First-principles data

Ni₃Fe(100) slab (No. 129), 3.7 Å thin film by GGA-PBEsol => surface energy 2.74 J/m²
TaRh₂Al(100) slab (No. 139), 4.0 Å thin film by LDA (remark: doubtful: it includes the strain energy of another functional's geometry) => surface energy 2.62 J/m²